First-principles data

CHC(C)CHO/Ir(100) by r2SCAN+rVV10//rev-vdW-DF2 (remark: the same calculation in rev-vdW-DF2 missed its lab check) → formation energy relative to CH₄(g), H₂O(g) and H₂(g) 5.37 eV
gaseous SiBrI, name: bromoiodosilylene by binary-encounter-Bethe (BEB) theory on G0W0 levels//ωB97X-D3(BJ) (remark: not checked against measurements) → 10 eV total electron ionisation (EI) cross-section 0.152 Å², 12 eV total electron ionisation (EI) cross-section 1.39 Å², 15 eV total electron ionisation (EI) cross-section 4.06 Å², 20 eV total electron ionisation (EI) cross-section 7.62 Å², 30 eV total electron ionisation (EI) cross-section 11.6 Å², 50 eV total electron ionisation (EI) cross-section 13.6 Å²
the product complex of the gas-phase ligand exchange TiHI3 + AlH3 → TiH2I2 + AlH2I, singlet by PBE0-D3(BJ)//ωB97X-D3(BJ) (remark: not checked against measurements) → enthalpy relative to the separated reactants at 298 K -138.1 kJ mol⁻¹
AuAl2 (Fm-3m), Al migration by the vacancy mechanism, self-diffusion by r²SCAN → defect relaxation volume in the ground state -2.5 Å^3, defect relaxation volume in the saddle-point configuration 1.2 Å^3
a-InGaZnO (In:Ga:Zn = 3:1:2), In atom (bonded to 5 O and 1 H; to 6 O without the defect; 2.14 Å from the defect) at an O vacancy holding two H (charge 0; as two H on metals; the missing O was bonded to 4 In; nearest metals In at 2.1 Å, In at 2.2 Å, In at 2.5 Å, In at 2.5 Å and Ga at 3.6 Å) by HSE06 on r2SCAN geometries (remark: such values missed their lab check, which had only other elements; a learned potential made the glass) → ¹¹⁵In quadrupole coupling C_Q (eQV_zz/h) 182 MHz
gaseous TaOI2, name: diiodooxotantalum by G0W0@ωB97X-D3(BJ)//ωB97X-D3(BJ) (remark: not checked against measurements) → vertical ionization energy from occupied level 1 (counted from the HOMO, degenerate levels as one) 8.8 eV, vertical ionization energy from occupied level 2 (counted from the HOMO, degenerate levels as one) 10.3 eV, vertical ionization energy from occupied level 3 (counted from the HOMO, degenerate levels as one) 10.7 eV, vertical ionization energy from occupied level 4 (counted from the HOMO, degenerate levels as one) 10.7 eV, vertical ionization energy from occupied level 5 (counted from the HOMO, degenerate levels as one) 10.8 eV, vertical ionization energy from occupied level 6 (counted from the HOMO, degenerate levels as one) 11.2 eV
interstitial H in non-crystalline In-W oxide of metal ratio In:W = 14:1 by r²SCAN (remark: a learned potential made the glass; not checked against measurements; the RPA puts such levels lower in energy; single trapped electrons weren't searched, and may be lower in hybrids; some of its traps are shallow in r2SCAN, and may ionise in a larger cell) → standard deviation of the ε(+1/-1) transition level across defect sites 0.17 eV, transition energy E(+1/-1), standard deviation over sites, after any downhill jump in each charge state 0.16 eV
monoclinic ZrO₂ (P2₁/c, #14), Sr substituting for Zr (Sr_Zr), charge -1, spin 1/2, about C1 symmetry, nucleus: Sr with 7 O at 2.29 to 2.49 Å, part of the defect, 2.38 Å from the atom with the most spin by r2SCAN on HSE06 geometries (remark: this charge is never the stable one; the sign means little, as η is near 1) → nuclear quadrupole coupling constant of ⁸⁷Sr 71.7 MHz
non-crystalline SiO₂ bearing 4.1 surface OH groups per nm², reaction O-H* + O-Al(OH)2* → (O)2Al(OH)* + H2O (condensation; following O-H* + AlMe3 → O-AlMe2* + CH4 and then O-AlMe2* + H2O → O-AlMe(OH)* + CH4 and then O-AlMe(OH)* + H2O → O-Al(OH)2* + CH4; the grafted Al is bonded to one O and one OH of the surface), simulation cell of area 1.45 nm² by r2SCAN+rVV10 (remark: one patch of a glass that a learned potential made) → energy of the slab's highest occupied state with respect to vacuum prior to reaction -7.86 eV, pre-reaction slab LUMO (vs. vacuum) -2.13 eV, Δμ_z per cell at the TS relative to the surface before reaction (z along the outward normal) 0.43 e Å
single Na adatom on the Mo(110) surface by RPBE (remark: the same calculation in r2SCAN+rVV10 missed its lab check on barriers) → E_a for hopping along the fast-diffusion direction 0.038 eV
surface reaction SiI₂CH₃* → SiICH₃* + I* over ZrSi₂(021), Si-terminated, axes c < a < b by harmonic transition-state theory on rev-vdW-DF2 (remark: this method missed its lab check on barriers) → log10 of the forward rate coefficient in s⁻¹ at 200 °C 10.1, log10 of the forward rate coefficient in s⁻¹ at 300 °C 10.6, log10 of the forward rate coefficient in s⁻¹ at 400 °C 11.0, base-10 logarithm of the per-site reverse rate constant in s⁻¹ at 300 °C and unit coverages 3.4
wurtzite-structure GaN containing 8.33 at.% calcium and 8.33 at.% hafnium relative to total cations, (0001)-oriented film at +2% epitaxial strain, biaxial, one Ga₄₀Ca₄Hf₄N₄₈ special quasirandom structure, uniform switching through the hexagonal layered (h-BN-type) phase by r2SCAN+rVV10 (remark: not checked against measurements) → ferroelectric switching barrier 345.9 meV per formula unit, ΔE(reversed − initial), same dopant site occupancy 11.3 meV per formula unit, ferroelectric polarization P_s along c, half of the total reversal 2P_s 115.0 μC/cm²
fluorite CaF₂, Auᵢ diffusion, path: the lowest for long-range travel, charge +1 by r²SCAN (remark: not checked against measurements) → lowest eigenvalue of the saddle-point elastic dipole tensor relative to the orientation-averaged ground state (positive for lattice expansion) -2.1 eV, middle eigenvalue of ΔP = P_saddle − ⟨P_ground state⟩, with ⟨ ⟩ the average over orientations (positive for lattice expansion) 8.0 eV, largest eigenvalue of ΔP_ij = P_ij(saddle) − ⟨P_ij(ground state)⟩ averaged over orientations (positive for lattice expansion) 9.1 eV
grain-boundary diffusion of Mo along the (101̄3)[12̄10] symmetric tilt boundary of hcp Ru by GGA-PBEsol (remark: the same calculation in r2SCAN missed its lab check) → E_m of the substitutional Mo–Ru vacancy pair along [12̄10] 1.29 eV, E_m of the substitutional Mo–Ru vacancy pair along [303̄2̄] 2.91 eV
O-vacancy–2H complex near the interface of an orthorhombic HfO₂(100) layer on amorphous SiO₂, in o-HfO₂, 0.3 Å away from interface 1 by HSE (remark: one site in one model; the passivant doesn't stay bonded at the defect; its depth differs with its charge) → net spin polarization N↑ − N↓ in charge state +3 1 μ_B, maximum Hirshfeld spin moment on a single atom (Hf), charge state +3 0.35 μ_B
α-Al₂O₃ (R3̄c, #167), Si substituting for Al adjacent to Zn substituting for Al (Si_Al–Zn_Al), lowest-energy structure taken separately for each charge by DD-r2SCAN (remark: the supercell may bias an open shell's anisotropy; not checked against measurements) → biaxial strain coefficient of the formation energy ((001) plane, tensile strain positive) in charge state +1, Fermi energy at the valence-band maximum 50 meV/%, strain sensitivity of the defect formation energy under [100] uniaxial tensile stress, signed minimum over orientations (q = +1, Fermi level at VBM) -11 meV/%, strain coefficient of the formation energy (tension positive) for uniaxial loading along [100] with free lateral relaxation, most positive over orientations, charge +1, Fermi level at E_V 43 meV/%
amorphous In-Zn oxide (In:Zn = 2:1), O atom (bonded to 3 In and 1 Zn; 2.51 Å from the defect) at interstitial H (charge -1; as H on metal; nearest metals Zn at 1.7 Å, In at 2.1 Å, In at 2.2 Å, In at 3.0 Å and In at 3.0 Å) by HSE06 on r2SCAN geometries (remark: such values missed their lab check; a learned potential made the glass; usually not the lowest form at this charge) → ¹⁷O C_Q -1.89 MHz
substitutional Cl at a non-bridging O site bonded to one Hf, near the interface of amorphous HfO₂ on single-layer MoS₂, a-HfO₂ side of interface 1, d = 2.0 Å by HISS (remark: one site in one model; not checked against measurements) → passivation reaction energy (negative if exothermic) exchanging atoms with Cl2 molecules and O2 molecules (Fermi level at mid-gap of monolayer MoS2) -1.29 eV
second transition state in the aqueous cleavage of the Si-Si bond of SiH(OSiH3)2-SiH3 (a cluster model of silicon's native oxide) by F⁻ with NH4⁺, 3 further explicit waters, etchant at 1 mol/L, its parts already together, associative path; at this point: Si-Si breaks by B3LYP-D4/C-PCM → r(Si–Si_leaving) 2.954 Å, magnitude of the imaginary wavenumber 110 cm⁻¹
a-InGaZnO (In:Ga:Zn = 5:1:6), O atom (bonded to 1 In and 2 Zn; 3.99 Å from the defect) at interstitial H (charge +1; as a hydroxyl; nearest metals Zn at 2.2 Å, In at 2.5 Å, Zn at 2.5 Å, In at 2.5 Å and In at 2.6 Å) by LAK on r2SCAN geometries (remark: such values missed their lab check; a learned potential made the glass) → ¹⁷O C_Q -3.23 MHz
amorphous HfO₂/amorphous InGaZnO₄ heterostructure, O atom (bonded to 4 Hf at 2.20 to 2.46 Å; 1.3 Å from the defect's centre; 3.0 Å into the amorphous HfO2 from the interface) at an O vacancy (charge +2; 3.7 Å into the amorphous HfO2 from the interface) in a stack by HSE06 ΔSCF (remark: atoms' shifts narrowly missed their lab check; one small model of the interface; includes a wider rearrangement of the stack) → E_B − ⟨E_B⟩ for O 1s (average taken inside the amorphous HfO₂ without the defect) 1.06 eV
ZrHfO₄ (Pc, #7), La substituting for Zr adjacent to La substituting for Zr (La_Zr–La_Zr), polar orthorhombic phase, Hf and Zr in alternate (001) planes, charge -1, spin 1/2, about C1 symmetry, nucleus: Zr with 7 O at 2.02 to 2.28 Å, 2.12 Å from the atom with the most spin by DD-PBE0 on HSE06 geometries (remark: this charge is never the stable one; the isotropic part lacks core polarization) → b(⁹¹Zr) (axial hf coupling, A∥ = a + 2b) -0.71 MHz
monoclinic HfO2 (P21/c), C on O's site next to Nb on Hf's site, charge 0, spin 1/2, on the O site with 4 Hf at a mean 2.20 Å, about C1 symmetry, nucleus: Nb with 6 O at 1.95 to 2.30 Å and 1 C at 2.00 Å, part of the defect, 2.0 Å from the atom with the most spin by HSE (remark: this charge is never the stable one) → ∫(ρ↑ − ρ↓) dV over the atom's Voronoi cell -0.014 electrons, integrated s spin density inside the atomic PAW sphere -0.001 electrons, l = 1 component of the spin population in the atom's PAW sphere -0.001 electrons, d contribution to the site's PAW-sphere spin magnetisation -0.019 electrons
the aqueous equilibrium [V(NH3)(H2O)5]³⁺ ⇌ [V(NH3)(OH)(H2O)4]²⁺ + H⁺ by PBE0-D3(BJ)/SMD//B3LYP-D4 with no outer waters and a literature proton hydration energy (remark: the same calculation in ωB97M-V/SMD missed its lab check; the method's mean absolute error on like measurements is 4.1 log units) → acidity constant pK_a at 25 °C -4.9